Calculated properties

HISS run on amorphous InGaZnO4 (quenching rate = 270 K/ps) with one O atom replaced by Cl, at an O site originally bonded to Zn at 1.89 Å, Zn at 1.95 Å, Zn at 2.10 Å, In at 2.17 Å (remark: a learned potential made the glass; not checked against measurements; one site in one model; includes a lasting rearrangement of the glass) finished: reaction energy ΔE for V_O (charge 0) + ½Cl2 → filled site (charge +1) with E_F at the conduction band minimum (negative if favourable) = -2.62 eV, reaction energy ΔE for V_O (charge +2) + ½Cl2 → filled site (charge +1) with E_F at the conduction band minimum (negative if favourable) = -3.71 eV